DFT results

Task: estimate the OFR2 result for lithium hexafluoromolybdate(IV) (#149) (-1.5% biaxial strain in the (0001) plane, other dimensions held) (remark: doubtful: the cell isn't fully relaxed).
Answer: calculated energy gap 0.0 eV

When unstrained SiC (3C, F-43m) is measured, the static permittivity is 9.7 (300 K).
Task: estimate the DFT (PBEsol) result for 3C-SiC (F-43m) (-1% biaxial strain in the (111) plane).
Answer: static k value 10

Task: estimate the PBEsol0 result for Cs4ZnCdSb2H2 (#6) (-0.5% uniaxial strain along [001]).
Answer: calculated min. direct gap 2.557 eV

Task: estimate the WC result for Ca2ZnS3 (#164).
Answer: bulk modulus B 75 GPa